Simulation summary

1. hydroxyl-covered (0001) face of alpha-Al2O3 bearing 15.3 bridged OH groups per square nanometre, C atom (in a molecule with no bond to the surface; bonded to 3 H and C; one of 6 alike) of intact adsorbed 2,2,6,6-tetramethyl-3,5-heptanedione (enol), surface coverage 0.73 nm⁻²: r2SCAN ΔSCF on r2SCAN+rVV10 geometries (remark: not checked against measurements) core-level C 1s binding-energy shift (relative to C bonded to 3 H and C in gaseous Hthd, a mean over 6 such atoms) -0.65 eV, initial-state part of the C 1s shift (relative to C bonded to 3 H and C in gaseous Hthd, a mean over 6 such atoms) 0.21 eV, final-state (screening) part of the C 1s shift (relative to C bonded to 3 H and C in gaseous Hthd, a mean over 6 such atoms) -0.86 eV
2. bare (010) surface of NiSi (space group Pnma, b < a and b < c), C atom (bonded to 3 H and Al; one of 2 alike) of intact adsorbed AlHMe2, surface coverage 0.89 nm⁻²: PBEsol ΔSCF on r2SCAN+rVV10 geometries (remark: not checked against measurements; the thin slab distorts; the surface is metastable, as it has a lower form; partly dissociated, with a bond stretched by over 18%; at best metastable, as a reacted form is lower) core-level C 1s binding-energy shift (relative to C bonded to 3 H and Al in gaseous AlHMe2, after adding the adsorbate-free surface's work function) -1.74 eV
3. bare Cu2O(111), C atom (bonded to O and 2 C; one of 2 alike) of intact adsorbed acetylacetone (enol), coverage 0.81 per nm²: PBEsol ΔSCF on r2SCAN+rVV10 geometries (remark: not checked against measurements; another termination may be more stable; the surface is metastable, as it has a lower form; includes a rearrangement of the slab; less sure, as electrons probably drifted into a level that the hole pulls down) core-level C 1s binding-energy shift (relative to C bonded to O and 2 C in gaseous Hacac, C-O 1.25 Å, C-C 1.43 to 1.50 Å) -1.26 eV
4. α-cristobalite SiO2(101) with 4.9 single silanols per nm², C atom (in C10H10LaO3; bonded to H, 2 C and La; C-C 1.41 to 1.42 Å, C-La 2.83 Å; one of 5 alike) of the adsorbed product of the step O-La(C5H5)2* + O3 → O-La(C5H5)(C5H5O3)* (earlier: LaCp3 binds at O-H and loses Cp as CpH), coverage 0.61 per nm²: HSE06 ΔSCF on r2SCAN+rVV10 geometries (remark: not checked against measurements; the product may have lower forms) core-level C 1s binding-energy shift (relative to C bonded to H, 2 C and La in gaseous LaCp3) -0.34 eV
5. Mo(110) surface with a 1/2 ML (2×1) oxygen overlayer in threefold sites, C atom (in C3H7O; bonded to H, O and 2 C) of reacted Ti(OiPr)4 (split into C9H21O3Ti (on Mo and O) and C3H7O (on Mo)), surface coverage 0.55 nm⁻²: PBEsol ΔSCF on r2SCAN+rVV10 geometries (remark: not checked against measurements; other products may be lower) core-level C 1s binding-energy shift (relative to C bonded to H, O and 2 C in gaseous Ti(OiPr)4, after adding the adsorbate-free surface's work function) -0.44 eV
6. bare (111)-oriented iridium surface, C atom (in C6H18HfN3; bonded to 3 H and N; C-N 1.47 Å; one of 5 alike) of the adsorbed product of the step Hf(NMe2)4 → Hf(NMe2)3* + NMe2*, surface coverage 0.98 nm⁻²: r2SCAN ΔSCF on r2SCAN+rVV10 geometries (remark: not checked against measurements; the product may have lower forms) core-level C 1s binding-energy shift (relative to C bonded to 3 H and N in gaseous Hf(NMe2)4, a mean over 8 such atoms, after adding the adsorbate-free surface's work function) -0.06 eV, initial-state part of the C 1s shift (relative to C bonded to 3 H and N in gaseous Hf(NMe2)4, a mean over 8 such atoms, after adding the adsorbate-free surface's work function) 2.27 eV, final-state (screening) part of the C 1s shift (relative to C bonded to 3 H and N in gaseous Hf(NMe2)4, a mean over 8 such atoms, after adding the adsorbate-free surface's work function) -2.33 eV
7. bare (111)-oriented aluminum surface, C atom (in C2H6Al; bonded to 3 H and Al; one of 2 alike) of the adsorbed product of the step AlMe3 → AlMe2* + Me*, surface coverage 0.91 nm⁻²: PBEsol ΔSCF on r2SCAN+rVV10 geometries (remark: not checked against measurements; the product may have lower forms) core-level C 1s binding-energy shift (relative to C bonded to 3 H and Al in gaseous AlMe3, after adding the adsorbate-free surface's work function) -2.01 eV
8. F/a-HfO2 at 6.7 F atoms nm⁻², C atom (bonded to H and 2 C; one of 3 alike) of intact adsorbed pyridine, surface coverage 0.84 nm⁻²: HSE06 ΔSCF on r2SCAN+rVV10 geometries (remark: not checked against measurements; one small patch, and a learned potential made the glass; the surface is metastable, as it has a lower form) core-level C 1s binding-energy shift (relative to C bonded to H and 2 C in gaseous pyridine, a mean over 3 such atoms) 0.12 eV